Hf₂AuN [P6₃/mmc, hexagonal], Ag on the Au site (Ag_{Au}), 1 in every 8 substituted | hybrid DFT (HSE06) | density of states within about 0.4 eV of the Fermi energy 0.338 states/eV per atom
HfW₃C₄ [P1̄, triclinic], Zr on the W site (Zr_{W}) (site 2 of 2), 1 in every 12 substituted | DFT (r2SCAN) | substitution energy -3.1 eV
Ga₃Al₄N₇ [Cm, monoclinic], Fe on the Ga site (Fe_{Ga}) (site 3 of 3), 1 in every 6 substituted | GW (G0W0@r²SCAN) | calculated largest eigenvalue gap in the neighborhood of the Fermi level 3.276 eV | calculated ε(lowest unoccupied) − ε(highest occupied) 3.276 eV
ZnP₂ [Pna2₁, orthorhombic] | DFT (r2SCAN) | formation energy from the elements -0.3 eV/atom [observed: ZnP2 (phase not stated): formation enthalpy = -101.7 kJ/mol (298 K, relative to white phosphorus)]
SrAu2SnSe2S2 [C2] | hybrid DFT (HSE06) (remark: doubtful: it includes the strain energy of another functional's geometry) | E_mix (ref. SrAu₂SnSe₄ and SrAu₂SnS₄, both I222) -3.002 meV per atom
Ba2CuZn7 [P-4m2], Ga substituting for Zn (site 2 of 5), 14.3% Ga | DFT (r2SCAN) | density of states within about 0.4 eV of the Fermi energy 0.518 states/eV per atom
Ta₂Se₃(110) surface [P2₁/m, monoclinic], 8.9-Å-thick slab | DFT (r2SCAN) | nearest-neighbor distance averaged over all atoms 2.482 Å | film thickness measured between the outermost atomic centers 7.989 Å | shortest nearest-neighbor distance 2.365 Å
Ba3Au2Zn2P4 [P-3m1], Ag substituting for Zn, 1 in 8 | HSEsol | density of states within about 0.4 eV of the Fermi energy 0.058 states/eV per atom